Computed values

Calculations on Co (space group P63/mmc) (one-dimensional strain normal to (10-10), laterally clamped) with PBEsol (remark: not checked against measurements; approximate; only a few wavevectors were tested) yield a Cauchy stress at the first lattice instability (elastic type) of 31.2 GPa and an engineering strain at which the crystal first becomes unstable in tension of 12.4 %.